Computed values

1. non-crystalline Si₀.₉₂B₀.₀₈O₀.₁₄₉N₁.₂₀₇: DFT (r2SCAN) (remark: a learned potential made the glass) static dielectric constant 8.001